Computed values

| Crystal | Space group | Functional | Remark | E_mix (ref. Sc5C and Sc5B, both R-3m) [meV atom⁻¹] |
|---|---|---|---|---|
| Sc10BC | C2/m, No. 12 | PET-MAD-S 1.6 (machine-learned potential) | doubtful: the cell and its end members may not have kept one structure | 4.759 |